Q: What does transition-state theory on rev-vdW-DF2//r2SCAN+rVV10 give for the reaction MoCl5 → MoCl4(CH3)* + Cl* (in which the surface's Si-C bond parts, with what it took from the surface in brackets) on a-SiO2 with a Si-CH3 coverage of 4.1 nm⁻² (1.45 nm² supercell, gas pressure 10 Pa) (remark: this method missed its lab check on sticking probabilities; may include the release of crowding strain; one patch of a glass that a learned potential made; the slab may have a lower form)?
A: The log10 of the net rate per site in s⁻¹, ignoring competing reactions (150 °C) is -21.9, the log10 of the net rate per site in s⁻¹, ignoring competing reactions (250 °C) is -18.0, the log10 of the net rate per site in s⁻¹, ignoring competing reactions (350 °C) is -15.3 and the log10 of the net rate per site in s⁻¹, ignoring competing reactions (450 °C) is -13.4.

Task: estimate the PBEsol ΔSCF on r2SCAN geometries result for the point defect Al(N) in w-AlN (charge +2, atom: Al with 2 N at 2.08 to 2.18 Å and 4 Al at 2.25 to 2.69 Å, part of the defect) (remark: such values missed their lab check, which had only other elements).
Answer: core-level Al 2p binding-energy shift (relative to the perfect crystal) 0.39 eV